Simulation summary

crystal, symmetry, case, method, remark, γ_surf [J/m2]
GdOCl, P4/nmm, "(100) surface, 5.8 Å film", r²SCAN, -, 1.0
monoclinic Pt₂Ag₅ (100), "C2/m, no. 12", slab thickness = 8.9 Å, vdW-DF2, doubtful: it includes the strain energy of another functional's geometry, 1.0